BaAl4 (I4/mmm), (100) surface, 9.1 Å film by r²SCAN (remark: doubtful) → density of states within about 0.2 eV of the Fermi level 0.456 states/eV per atom
Ag2CuAl (Cm) by PET-OMat-S (machine-learned potential) → volume 15.5 Å³/atom
Ac2ZnPb (Fm-3m) by r²SCAN → density of states within about 0.4 eV of the Fermi level 0.843 states/eV per atom
Fe (I4/mmm), O_i× center, supercell of 32 atoms by GGA-PBE → largest shift of a host atom 0.145 Å
SrCuFeO3 (Amm2), (010) surface, 5.9 Å film by GGA-PBEsol → mean distance to the nearest neighbour 1.948 Å, distance between the film's outermost nuclei 4.246 Å, shortest distance between two atoms 1.762 Å
Cs4Na3LiSi2O8 (P1) by TPSS (remark: doubtful: it includes the strain energy of another functional's geometry) → energy of mixing from Cs2Li2SiO4 and Cs2Na2SiO4 in the P-1 structure 7.758 meV/atom
TaWSe4 (P-6m2), V_Se× center (next to 3 W), supercell of 24 atoms by rev-vdW-DF2 (remark: doubtful) → density of states within about 0.4 eV of the Fermi level 0.444 states/eV per atom
V2AlO4 (I41/amd), v_V× center, pure-element reservoirs, 28-atom supercell by GGA-PBEsol (remark: doubtful: it includes the strain energy of another functional's geometry) → formation energy 1.82 eV
In4Ga2Se5S (Cm), atomically thin sheet, 1-layer by MACE-MPA-0 (machine-learned potential) (remark: doubtful: it includes the strain energy of another functional's geometry) → formation energy -0.53 eV/atom
Ga3AsSb2(010) surface (Imm2), 19.0 Å thick film by PET-MAD-S 1.6 (machine-learned potential) → surface energy 0.55 J/m2
Ga4PAs2Sb (Pmm2), As_Sb× center, pure-element reservoirs, 32-atom supercell by GGA-PBE (remark: doubtful: it includes the strain energy of another functional's geometry) → formation energy -0.75 eV
Al5N2P2As (R3m), V_N× center (site 1 of 2), pure-element reservoirs, 30-atom supercell by r²SCAN (remark: doubtful: it includes the strain energy of another functional's geometry) → formation energy 3.56 eV
ordered SnS0.5Se0.5 (Amm2), atomically thin sheet, 1-layer by LDA (remark: doubtful) → electron affinity 3.56 eV
L10 NiFe(110) surface, 8.7 Å thick film by GGA-PBEsol → surface energy 2.79 J/m2
TiN, Sn_Ti center, 1/16 substitution by SevenNet-l3i5 (machine-learned potential) → substitution energy 6.49 eV
Li3LaBi2, thin (10-10)-oriented layer, ca. 12 Å thick by RPBE → work function 3.28 eV